a-InGaZnO<sub>4</sub> (cooling rate 3 K/ps), O atom (bonded to 1 In, 2 Ga and 1 Zn; to 1 In, 1 Ga and 1 Zn without the defect; 3.46 Å from the defect) at an O vacancy (charge +2; the missing O was bonded to 1 In, 1 Ga and 2 Zn; nearest metals Zn at 1.8 Å, Zn at 1.8 Å, Ga at 2.7 Å, In at 3.0 Å and Zn at 3.0 Å) by LAK on r²SCAN geometries (remark: such values missed their lab check; a learned potential made the glass; includes a lasting rearrangement of the glass) => nuclear quadrupole coupling constant C_Q of ¹⁷O -1.82 MHz